zinc blende GaSb, substitutional silicon on the gallium site (SiGa), charge state +1 by GGA-PBEsol (remark: the host's gap nearly or wholly closes in this functional) → k_stretch(Si–Sb) for the 4 nearest Sb atoms 5.3 eV/Å²